Computed values

Calculations on RaWN3 in C2/m, no. 12 with DFT-r2SCAN yield a distance to the next valence band of 0.28 eV. With DFT-r2SCAN, we obtain for Ti2VPt in P42/mmc a states at the Fermi level of 0.93 per eV per atom.